Formula  Symmetry  Method  Result
Mn  P63/mmc  DFT (LDA)  electronic DOS in a window of about ±0.2 eV centered on the Fermi energy 1.292 states/eV per atom
MnSnSe4  P-1  PBEsol+DMFT  long-time d-shell moment in the paramagnet (maximum over sites) 3.220 μB; highest instantaneous on-site magnetic moment of the d electrons 3.444 μB